{"formula": "MgTi₄N₅(001)", "sg": "Immm", "case": "22.4 Å thin film", "xc": "r2SCAN+rVV10", "average DOS within approximately ±0.2 eV of the Fermi level [states/eV per atom]": 0.367}
{"formula": "V14PdIr", "sg": "Pm-3m", "xc": "HISS", "mixing energy relative to V₇Ir and V₇Pd in the Im-3m structure [meV atom⁻¹]": -7.080}
{"formula": "Pt₂SSeTe₂", "sg": "P-3m1", "xc": "rSCAN", "average DOS within approximately ±0.4 eV of the Fermi level [states/eV per atom]": 0.384}
{"formula": "SrAgBi(001)", "sg": "P4/nmm", "case": "22.5 Å thin film", "xc": "r2SCAN+D3(BJ)", "electron work function [eV]": 2.4}
{"formula": "RbLiSnF₆(11-20)", "sg": "P312", "case": "8.1 Å thin film", "xc": "r²SCAN", "surface energy per unit area [J m-2]": 0.8}
{"formula": "Ba₄SiGeTe₈", "sg": "Pm", "xc": "r²SCAN", "orientationally averaged effective hole mass (harmonic average) [m0]": 0.380, "mixing energy relative to Ba₂SiTe₄ and Ba₂GeTe₄ in the P21/m structure [meV atom⁻¹]": 0.469}
{"formula": "orthorhombic-II ZrO₂", "xc": "r2SCANh", "theoretical VBM–CBM gap [eV]": 4.3, "observed": "ZrO2 (phase not stated): band gap 5.8 eV (gate oxide)"}
{"formula": "CoPtNi₂Al₄", "sg": "P4mm", "case": "manganese incorporated on the cobalt sublattice (MnCo), 1 in every 4 substituted", "xc": "GGA-PBEsol", "substitution energy [eV]": 0.6}
{"formula": "Pt₂Pd", "sg": "I4/mmm", "xc": "r²SCAN", "mean atomic volume [A^3/atom]": 15}
{"formula": "Zr₆C₂NSe₃", "sg": "C2/m", "case": "phosphorus incorporated on the selenium sublattice (PSe) (site 1 of 2), 1 in every 9 substituted", "xc": "GGA-PBEsol", "average DOS within approximately ±0.4 eV of the Fermi level [states/eV per atom]": 0.377}
{"formula": "Hf6Zr2N", "sg": "Fm-3m", "case": "(111) surface, 10.3 Å film", "xc": "HSE", "electron work function [eV]": 4.7}
{"formula": "SrO₃", "sg": "Aea2", "xc": "r2SCAN+SOC", "theoretical minimum direct band gap [eV]": 2.885}
{"formula": "EuIr₂Si₂", "sg": "I4/mmm", "xc": "MGGAC", "net magnetization [μB/atom]": 1.4}
{"formula": "Nb₄Ag₃", "sg": "P6/mmm", "xc": "SOGGA11", "enthalpy of formation [eV/atom]": 0.3}
{"formula": "Ta₃W₂C₅(010)", "sg": "Immm", "case": "8.8 Å thin film", "xc": "rMS-RPBEl", "electron work function [eV]": 3.7}
{"formula": "Hf₂Ta₃V₂C₇", "sg": "R3m", "xc": "GGA-PBEsol", "average DOS within approximately ±0.4 eV of the Fermi level [states/eV per atom]": 0.352, "modulus of rigidity (Hill average) [GPa]": 207.5, "E_Hill [GPa]": 507.2, "elastic stiffness constant C11 [GPa]": 566.8, "elastic stiffness constant C12 [GPa]": 146.5, "elastic stiffness constant C13 [GPa]": 196.6}
{"formula": "chalcopyrite AgInSe2", "sg": "I-42d", "case": "(110) surface, 8.6 Å film", "xc": "GGA-PBEsol", "electron affinity χ [eV]": 4.5}
{"formula": "Ti₆Ge₂Si", "sg": "P31m", "case": "neutral titanium-on-germanium antisite (TiGe), supercell of 54 atoms", "xc": "HISS", "average DOS within approximately ±0.4 eV of the Fermi level [states/eV per atom]": 0.424}
{"formula": "Mg₁₂CSe₁₁", "sg": "Cc", "case": "middle pair", "xc": "HSE", "remark": "doubtful: it includes the strain energy of another functional's geometry", "energy change ΔE on forming the pair from isolated defects [eV]": -1.196}
{"formula": "Au₄In₃Sb", "sg": "Pmm2", "case": "mercury incorporated on the gold sublattice (HgAu) (next to 2 Au, 3 In and 4 Sb), with 12.5% mercury", "xc": "r²SCAN", "unit-cell edge length a [Å]": 3.985, "unit-cell parameter b [Å]": 4.103, "lattice parameter c [Å]": 10.81, "mean distance between the dopant and its 9 nearest neighbours [Å]": 3.041, "relative change in mean atomic volume [%]": 2.653}
{"formula": "MgCd₂Hg₂Te₅", "sg": "F222", "case": "selenium incorporated on the tellurium sublattice (SeTe) (next to 4 Hg), 1 in every 15 substituted", "xc": "PET-OMat-S (machine-learned potential)", "substitution energy [eV]": 0.0}
{"formula": "Ta2RuNiSi2", "sg": "R3m", "case": "neutral Si vacancy (4-fold site), 24-atom cell, from the pure elements", "xc": "GGA-PBEsol", "energy of formation [eV]": 4.6}
{"formula": "In₅NP₃As(010)", "sg": "Cm", "case": "6.1 Å thin film", "xc": "LDA", "electron affinity χ [eV]": 4.5}
{"formula": "Cd2Zn2S3Te", "sg": "R3m", "case": "(11-20) surface, 10.1 Å film", "xc": "PET-OMat-S (machine-learned potential)", "surface energy per unit area [J m-2]": 0.1}